At the r2SCAN level, Al3CuCoIr in P4mm shows a density of states within about 0.4 eV of the Fermi level of 0.210 states/eV per atom, a spin polarisation near the Fermi level of 1.75 % and a largest spin moment on one atom of 0.754 μB.

At the PBEsol level, GaCu2Mg in C2/m shows a density of states within about 0.4 eV of the Fermi level of 0.270 states/eV per atom.

At the r2SCAN-L level, NbTiSi4 in P-1 shows a density of states within about 0.4 eV of the Fermi level of 0.420 states/eV per atom.

At the SG4 level, Ag shows a density of states within about 0.4 eV of the Fermi level of 0.262 states/eV per atom.

At the BEEF-vdW level, NiCu2Al3 in Imma shows a density of states within about 0.4 eV of the Fermi level of 0.307 states/eV per atom and an energy of mixing from AlCu and AlNi in the P6/mmm structure of -15.16 meV/atom.

At the LDA level, Nb2CaBaB8 in Immm shows a density of states within about 0.4 eV of the Fermi level of 0.273 states/eV per atom.

According to PBEsol, Cu2Ni in P-3m1 has a density of states within about 0.4 eV of the Fermi level of 0.656 states/eV per atom.

At the optB88-vdW level, Mg2SrBaGe2 in P4mm shows a density of states within about 0.4 eV of the Fermi level of 0.162 states/eV per atom.

At the PBEsol+D3(BJ) level, Li2NaSe2S7 in Imm2 shows a density of states within about 0.4 eV of the Fermi level of 0.203 states/eV per atom.

According to SCAN, A15 PtNb3 has a density of states within about 0.4 eV of the Fermi level of 1.055 states/eV per atom.

According to HSE06+D3(BJ), VWTa2S8 in Pmm2 has a density of states within about 0.4 eV of the Fermi level of 0.169 states/eV per atom, a spin polarisation near the Fermi level of 0.94 % and a largest spin moment on one atom of 1.419 μB.

According to AM05, Ti2NbMoN2 in P4mm has a density of states within about 0.4 eV of the Fermi level of 0.541 states/eV per atom.

According to HISS, Ga2Rh2Y in Fmmm has a density of states within about 0.4 eV of the Fermi level of 0.351 states/eV per atom.

According to LDA, Zn3Co6Si2Ge in Cmmm has a density of states within about 0.4 eV of the Fermi level of 0.569 states/eV per atom.

At the r2SCAN level, AlSbO2 in C2/m shows a density of states within about 0.4 eV of the Fermi level of 0.145 states/eV per atom and a highest zone-centre vibration of the computed cell of 627.2 cm⁻¹.

At the r2SCAN level, Bi3Ca2 in C2/m shows a density of states within about 0.4 eV of the Fermi level of 0.388 states/eV per atom.

At the PBEsol level, Gd2Ir3Ga in R-3m shows a density of states within about 0.4 eV of the Fermi level of 0.643 states/eV per atom, a spin polarisation near the Fermi level of -1.99 %, a highest zone-centre vibration of the computed cell of 276.5 cm⁻¹ and a largest spin moment on one atom of 6.985 μB.

At the r2SCAN+D4 level, La6SbPSe4 in C2/m (on the lattice of La6AsPSe4) shows a density of states within about 0.4 eV of the Fermi level of 0.464 states/eV per atom.

According to PBEsol, SrCuO2 in Cmmm has a density of states within about 0.4 eV of the Fermi level of 0.210 states/eV per atom.

At the PBEsol level, Mo6Ta2TiZr in Amm2 shows a density of states within about 0.4 eV of the Fermi level of 0.843 states/eV per atom, a shear modulus (Hill average) of 76.35 GPa, a Young's modulus (Hill average) of 204.9 GPa, a highest zone-centre vibration of the computed cell of 281.1 cm⁻¹, an energy of mixing from TiTaMo3 and ZrTaMo3 in the Fmm2 structure of 3.917 meV/atom and a Poisson's ratio (Hill average) of 0.342.

At the r2SCAN+SOC level, Mo2Hf2SSe5Te2 in Pm shows a density of states within about 0.4 eV of the Fermi level of 0.530 states/eV per atom.

According to r2SCAN+rVV10, MoCo3N4 in Pmn2_1 has a density of states within about 0.4 eV of the Fermi level of 0.549 states/eV per atom.

At the rMS-RPBEl level, In2Al2NSb3 in Pmm2 shows a density of states within about 0.4 eV of the Fermi level of 0.197 states/eV per atom.

At the r2SCAN level, Ga4Ni3CoGe4 in I-42m (-2.4% strain applied along the [110] axis) shows a density of states within about 0.4 eV of the Fermi level of 0.452 states/eV per atom, an energy relative to the unstrained cell of 4.611 meV/atom and a uniaxial stress, positive in tension of -4.077 GPa.

At the optB88-vdW level, Al3Rh2Ti in P4/mmm shows a density of states within about 0.4 eV of the Fermi level of 0.481 states/eV per atom.

At the optB88-vdW level, Pt5S3Se5Te2 in P3m1 (at 8 GPa) shows a density of states within about 0.4 eV of the Fermi level of 0.288 states/eV per atom.

At the PBEsol level, PbNb10Si in C2/m shows a density of states within about 0.4 eV of the Fermi level of 0.898 states/eV per atom.

According to r2SCAN, Al4Sc3YGe4 in Cm has a density of states within about 0.4 eV of the Fermi level of 0.307 states/eV per atom.

According to HSE06, Ni4AgNb in F-43m has a density of states within about 0.4 eV of the Fermi level of 0.486 states/eV per atom, a shear modulus (Hill average) of 83.14 GPa, a Young's modulus (Hill average) of 220.2 GPa, an elastic constant C11 of 305.9 GPa, an elastic constant C12 of 160.9 GPa and an elastic constant C44 of 91.11 GPa.

According to rev-vdW-DF2, Pb4Ni in Fmmm has a density of states within about 0.4 eV of the Fermi level of 0.600 states/eV per atom.

According to HSE06, CuCaSb in P4/nmm has a density of states within about 0.4 eV of the Fermi level of 0.060 states/eV per atom.

At the r2SCAN level, Ta9Sn2Pb in C2/m shows a density of states within about 0.4 eV of the Fermi level of 0.666 states/eV per atom, a shear modulus (Hill average) of 49.22 GPa, a Young's modulus (Hill average) of 135.7 GPa, a highest zone-centre vibration of the computed cell of 210.7 cm⁻¹, a Poisson's ratio (Hill average) of 0.379 and a longitudinal speed of sound in a polycrystal of 4.051 km/s.